With r2SCAN, we obtain for Cu2Ag2SO in Cmm2 (remark: doubtful: the cell and its end members may not have kept one structure) an Ag4SO–Cu4SO mixing energy (P-43m endmembers as reference) of -26.23 meV atom⁻¹.
Calculations on Ag substituting for Be in BeBr2 in C2/c (1 in 10) with PBE+D3(BJ) yield an energy of substitution of 3.09 eV.
Calculations on As substituting for S (next to 1 Ca and 3 Cd) in CdHgCa2S4 in P3m1 (1 in 16) with r2SCAN yield a net spin magnetic moment per cell of 1 μ_B and a maximum site-projected spin moment of 0.405 μ_B.
With PBEsol, we obtain for Ba2SnPbO6 in Fm-3m an incompressibility of 125 GPa.